First-principles data

We ran RPBE on the (0001) surface of TiAl12 [P63/m] and found that its NH adsorption energy (RPBE) is -0.63 eV, its NH2 adsorption energy (RPBE) is -0.42 eV and its E_ads(NH) − E_ads(NH2) (RPBE) is -0.21 eV. When the (1 1 2) surface plane of Sc4Rh3Sn [#123] is calculated with RPBE, the NH adsorption energy (RPBE) is -0.96 eV, the NH2 adsorption energy (RPBE) is -1.09 eV and the E_ads(NH) − E_ads(NH2) (RPBE) is 0.13 eV.